Calculated properties

compound, symmetry, case, expt., theory, remark, result
CGeSi14, No. 115, -, -, GFN1-xTB (tight binding), -, elastic constant C44 61.14 GPa; Poisson's ratio (Hill average) 0.279; Vickers hardness (empirical estimate) 7.234 GPa; longitudinal speed of sound in a polycrystal 8.032 km/s; transverse speed of sound in a polycrystal 4.444 km/s; elastic Debye temperature 539.1 K
SnHfSi2O8, No. 47, -, -, PBE, -, density 6.316 g/cm³; mean distance to the nearest neighbour 1.899 Å; lattice constant a 2.964 Å; lattice constant b 6.454 Å; lattice constant c 6.616 Å; mean distance from the Hf site to its 6 nearest neighbours 2.035 Å
Ga2AlBN4, No. 6, -, -, PET-OMat-S (machine-learned potential), -, energy of formation -0.74 eV/atom
As2P5I3, Cm, -, -, LDA, doubtful, density of states within about 0.2 eV of the Fermi level 0.277 states/eV per atom
Ru2PtAg, No. 156, -, -, SCAN, -, density of states within about 0.4 eV of the Fermi level 0.655 states/eV per atom
zirconium diselenide, No. 194, -, -, GFN1-xTB (tight binding), doubtful: it relaxed to a cell whose proportions differ from the given one's by over 8%, density of states within about 0.2 eV of the Fermi level 0.356 states/eV per atom; energy relative to the P42/nmc structure 124.2 meV/atom
CuNi2I6, -, freestanding sheet, -, PBE+rVV10L, doubtful, net moment 0.38 μB/atom
In4P2AsSb, No. 115, +1.5% biaxial strain in the (001) plane, -, PW91, -, "energy relative to the unstrained cell 2.459 meV/atom; mean in-plane stress, positive in tension 1.040 GPa"
Ge3Si3N8, No. 174, -3% biaxial strain in the (0001) plane, -, PBEsol, doubtful, energy relative to the unstrained cell 30.57 meV/atom
AlGa3O6, No. 146, "+3% biaxial strain in the (0001) plane, other dimensions held", -, LDA, -, "hole mass (harmonic mean over directions) 1.590 m_e; energy relative to the unstrained cell 28.99 meV/atom; mean in-plane stress, positive in tension 15.68 GPa"
VNb2N3, P-6m2, -, -, SevenNet-0 (machine-learned potential), -, energy of formation -0.90 eV/atom
MoNi2Al, No. 225, -, -, MACE-MPA-0 (machine-learned potential), without LO-TO splitting, top optical phonon 265 cm-1
La3Al3N2O6, Cm, -3% uniaxial strain along [010], -, MACE-MPA-0 (machine-learned potential), -, "energy relative to the unstrained cell 6.998 meV/atom; uniaxial stress, positive in tension -5.025 GPa"
copper(I) bromide-IV, -, "+2.25% biaxial strain in the (001) plane, other dimensions held", "unstrained CuBr (zincblende, F-43m): band gap 3.1 eV (low-temperature data where available)", PBE, "doubtful: a control may not isolate what it is meant to, or may not be quite as described", calculated band gap 0.88 eV
SiGe, No. 164, "+4.5% biaxial strain in the (0001) plane, other dimensions held", "Si0.5Ge0.5 (alloy, amorphous): optical gap 1.45 eV (film, hydrogenated a-Si,Ge:H, about 50 at.% Ge, glow discharge, Tauc plot)", GFN1-xTB (tight binding), doubtful: so small a gap may close between the k-points, calculated band gap 0.03 eV
HfTi4Nb2N7, No. 160, -, -, PBEsol, -, density of states within about 0.4 eV of the Fermi level 0.411 states/eV per atom